With DFT-PBEsol, we obtain for the (100) surface plane of Fe₃Ni₂ [C2/m, #12] (17.4 Å thick film) (remark: doubtful: it includes the strain energy of another functional's geometry) a surface energy of 2.77 J/m2.